Calculated properties

crystal & space group & system & functional & remark & result \\
\hline
model 3 of SiO₂ on polar 4H-SiC surfaces & - & added P atom (bonded to 3 C at 1.80 to 1.83 Å; 0.8 Å into the 4H-SiC from the interface at the Si face (0001) of 4H-SiC) at a Si dangling bond (backed by three C) with P in place of the Si (charge +1; spin moment 1 μB; 0.8 Å into the 4H-SiC from the interface at the Si face (0001) of 4H-SiC) in a stack & DFT-HSE06 & one small model of the interface & net charge on P from ground-state IAO population analysis 0.96 e \\
α-Al2O3 & R-3c & Zn on Al's site next to interstitial H, charge +2, spin 1, about C1 symmetry, nucleus: O with 4 Al at 1.88 to 2.03 Å, 4.46 Å from the atom with the most spin & r²SCAN on HSE06 geometries & - & electric quadrupole interaction constant eQV_zz/h of O-17 -1.46 MHz; Voronoi spin population of the atom 0.186 electrons \\
water-solvated [La(HO₂)₂(OH)(H₂O)₃] complex & - & roughly dodecahedral, singlet, ligand bound by 2 O and 2 OH, protonated at coordinated O ×2; ligand, in any protonation state: peroxide & B3LYP-D4/C-PCM with no outer waters & - & distance from La to the nearest O donor atom of the ligand 2.414 Å; longest lanthanum–oxygen bond length to the ligand 2.426 Å; shortest bond length from La to the ligand's OH 2.637 Å; longest bond length from La to the ligand's OH 2.647 Å; lanthanum–hydroxide bond length 2.467 Å; distance from La to the nearest coordinated water oxygen 2.633 Å \\
the reaction CHC* → CH* + C* on Mo/Si-terminated tetragonal MoSi2(110) & - & - & RPBE//rev-vdW-DF2 & - & reaction barrier measured from the adsorbed reactant 1.24 eV \\
diamond-cubic Ge & Fd-3m & Al on Ge's site next to S on Ge's site, at the measured lattice, charge 0, spin 1/2, about C3v symmetry, nucleus: Ge with 4 Ge at 2.45 Å, 3.92 Å from the atom with the most spin, mean of 6 alike & DD-PBE0 on HSE06 geometries & the cell is far too small for this state; sensitive to the k-mesh & Voronoi spin population of the atom 0.015 electrons \\
amorphous indium-gallium oxide (1:2 In:Ga) & - & In atom (with a share of the trapped electrons; neighbours O at 2.11, 2.13, 2.16 and 2.30 Å; nearest metal In at 2.77 Å; 2.87 Å from the defect) at interstitial H (charge -1; as a hydroxyl; nearest metals Ga at 2.4 Å, Ga at 2.4 Å, Ga at 2.5 Å, Ga at 2.7 Å and In at 2.9 Å) & DFT-r2SCAN & a learned potential made the glass; metals trap two of the electrons, and in HSE06 such forms are almost never as stable as charge +1; includes a lasting rearrangement of the glass & sphere-projected s population difference for the same atom (defective minus defect-free) 0.12 \\
Ta diffusion along the Si-terminated 3C-SiC(111)/Cu(111) coincidence interface & - & 13:9 surface unit cells, twist angle 13.9°, in-plane strain in SiC of -1.4% and -1.4% & RPBE & the same calculation in r2SCAN missed its lab check; an idealized interface & ΔE_seg (reference: most stable solute site in bulk Cu, negative = segregation favored) -0.99 eV \\
cubic zinc telluride & - & aluminum-phosphorus pair (AlZn–PTe), global-minimum configuration found for each charge state & DD-r²SCAN & not checked against measurements & relaxation volume ΔV_rel of the 0 charge state -18.1 Å^3; rate of change of formation energy with (001) in-plane biaxial tensile strain at charge 0 52 meV/%; dE_f/dε for uniaxial stress ∥ [110] (ε > 0 in tension, q = 0, min. over orientations) 24 meV/%; strain derivative of the defect formation energy for uniaxial stress along [110] (tensile strain positive), charge state 0, maximum over defect orientations 28 meV/% \\
beta-gallium sesquioxide & C2/m & rhenium substitutional on gallium (ReGa), on Ga bonded to 6 O at 2.00 Å on average, magnetization 0 μB per cell at charge +4 and 1 μB per cell at charge +3, not the lowest-energy form at charge +4 & DFT-r2SCAN & one charge would lose its carrier to a band; this method missed its lab check & (+4/+3) CTL above the VBM -0.19 eV; (+4/+3) CTL below the CBM 3.21 eV \\
diffusive transport of oxygen along the Σ5[001](310) symmetric tilt GB in tantalum (bcc) & - & - & RPBE & the same calculation in r2SCAN missed its lab check & ΔE_seg (reference: most stable solute site in bulk Ta, negative = segregation favored) -0.44 eV \\
(101̄0) surface of GaN with one NH₂ group bonded to each outermost gallium and one hydrogen atom to each outermost nitrogen & - & band of the antisymmetric Hf-Cl stretch of Cl bonded to Hf (mixed with the skeletal bend at Ga bonded to four N; one mode per cell) at the reacting site after the step N-H* + HfCl4 → N-HfCl3* + HCl, 1.0 nm² surface cell & DFT-PBEsol & the product may have lower forms; less sure, as it couples to atoms that were held & harmonic frequency ω 306 1/cm \\
hydrogen interstitial defect in amorphous In-Ga-Zn oxide of metal composition In:Ga:Zn = 3:1:2 & - & model 5 (168 atoms/cell), Fermi level at E_C, reservoir ½H₂ & DFT-r2SCAN & a learned potential made the glass; the activation energy is too high, to judge by measurements & sum of the lowest formation energy and the long-range migration barrier, charge +1 -0.18 eV \\
cubic zinc monosulfide & - & vanadium substitutional on zinc, global-minimum configuration found for each charge state & DFT-HSE06 & not checked against measurements & ε(+1/0) − E_VBM at ΔV/V = -1.5% (hydrostatic) 1.785 eV; ε(+1/0) − E_VBM at ΔV/V = +1.5% (hydrostatic) 1.787 eV; defect level (+1/0) above E_v with -2% biaxial strain in the (001) plane, in the energetically preferred orientation 1.709 eV; defect level (+1/0) above E_v with +2% biaxial strain in the (001) plane, in the energetically preferred orientation 1.658 eV; thermodynamic transition level (+1/0) relative to the valence band maximum, uniaxial stress along [110] giving -1% strain, energetically preferred orientation 1.735 eV; thermodynamic transition level (+1/0) relative to the valence band maximum, uniaxial stress along [110] giving +1% strain, energetically preferred orientation 1.741 eV \\
(0001) face of wurtzite-structure ZnO after hydroxylation, carrying 5.6 OH bridges per nm² & - & C atom (in CH3In; bonded to 3 H and In) of the adsorbed product of the step O-H* + O-InMe2* → (O)2InMe* + CH4 (earlier: InMe3 binds at O-H and loses Me as CH4), 0.92 nm⁻² coverage & r²SCAN+rVV10 & the slab has an unscreened polarization field; the product may have lower forms & bond distance R(C–H) 1.09 Å; bond distance R(C–In) 2.15 Å; height relative to the topmost heavy atom of the surface before adsorption 3.4 Å \\
amorphous 5:1:6 indium-gallium-zinc oxide & - & Zn atom (bonded to 4 O at 1.88 to 2.06 Å), melt-quench model no. 5, without defects & r²SCAN with semicore states & such values missed their lab check; a learned potential made the glass & ⁶⁷Zn quadrupole coupling C_Q (eQV_zz/h) -26.8 MHz \\
single B atom inserted into amorphous Ta₄N₅ & - & mean of the supercells, without zero-point correction & PBEsol on rescaled r²SCAN geometries & not checked against measurements; a most stable site has a host atom moved to another place, and a lower one may have been missed; the chain of hops may not join up in DFT; for H in metallic glasses such barriers are mostly above the measured ones; a learned potential made the glass & diffusion activation energy 2.87 eV \\
the reaction AlH(CH3)2* → AlH(CH3)* + CH3* on Al-terminated RuAl(100) precovered with 3.1 (Cp) per nm² & - & 1.61 nm² cell & r²SCAN+rVV10//rev-vdW-DF2 & the same calculation in rev-vdW-DF2 missed its lab check on clean surfaces' barriers; an adsorbed state may be short-lived; no saddle, and the path may rise further & top of the proposed energy profile, referenced to the adsorbed reactant 0.47 eV \\
tantalum(IV) carbide (TaC) & Fm3̄m & freestanding 0.45-nm-thick (100)-oriented thin film, at 300 K, for charge transport in the [001] direction in a slab of 2 atomic planes & PBEsol on rescaled r²SCAN geometries & not checked against measurements & conductance per unit width in the ballistic limit (Fermi energy shifted by -0.2 eV) 5.29 G₀/nm; conductance per unit width in the ballistic limit (Fermi energy shifted by -0.1 eV) 5.39 G₀/nm; conductance per unit width in the ballistic limit (Fermi energy shifted by +0.1 eV) 6.05 G₀/nm; conductance per unit width in the ballistic limit (Fermi energy shifted by +0.2 eV) 6.07 G₀/nm \\
interstitially dissolved N in the subsurface region of CoSi(100) terminated by Co and Si & - & adsorbate density 10.3 N nm⁻² (8/cell), lowest-energy position of the weakest-bound atom for depths from 2.15 to 4.3 Å, remaining adsorbates on the surface & rev-vdW-DF2 & a whole plane shifted sideways, so it may depend on the slab's size; metastable, as a structure with a displaced host atom lies over 1 eV lower & largest atomic displacement in the host lattice caused by all the cell's nitrogen atoms together 1.58 Å; substrate distortion energy E_dist per cell from all nitrogen atoms combined 7.36 eV \\
tungsten on gallium's site with extra hydrogen near the interface of amorphous SiO₂ on amorphous InGaZnO₄, model 2 & - & 1.8 angstroms inside the InGaZnO₄ (amorphous) from interface 1 & DFT-HSE06 & one site in one model; the passivant doesn't stay bonded at the defect; this method missed its lab check & 115In isotropic hyperfine interaction at the main spin-bearing atom, charge state +3 7386.9 MHz \\
Al-precovered Ru(101̄5) slab (5.9 Al atoms/nm²) with adsorbed Ru(acac)3 & - & 1.69 nm² cell, acac: acetylacetonate & rev-vdW-DF2 & this method missed its lab check on clean surfaces & adsorbate binding energy (negative = attractive) -2.84 eV \\
HfZrO4 & Pc & La on Zr's site next to La on Zr's site, polar orthorhombic phase, Hf and Zr in alternate (001) planes, charge -1, spin 1/2, about C1 symmetry, nucleus: Zr with 7 O at 2.02 to 2.28 Å, 2.12 Å from the atom with the most spin & r²SCAN on HSE06 geometries & this charge is never the stable one & quadrupolar coupling constant of ⁹¹Zr 39.5 MHz; Voronoi spin population of the atom -0.012 electrons \\
Sc,H-codoped polar orthorhombic HfO₂ (Pca2₁) with Sc on 6.25% of cation sites and H on 3.12% of anion sites & - & stress-free, single Hf₃₀Sc₂O₆₂H₂ special quasirandom structure, lowest-barrier path found without constraints for polarization reversal in 32 formula units & DFT-PBEsol & not checked against measurements & polarization reversal barrier 49.3 meV per formula unit \\
AlFI_ads → AlF_ads + I_ads on aluminum-terminated Ni₂Al₃(101̄1) & - & - & harmonic transition-state theory on r²SCAN+rVV10//rev-vdW-DF2 & the same calculation in rev-vdW-DF2 missed its lab check on barriers & log₁₀ of the forward rate constant k_f (s⁻¹) at 200 °C 9.7; log₁₀ of the forward rate constant k_f (s⁻¹) at 300 °C 10.1; log₁₀ of the forward rate constant k_f (s⁻¹) at 400 °C 10.4; log10 of the backward rate constant in site⁻¹ s⁻¹ at 300 °C and unit coverages 4.4 \\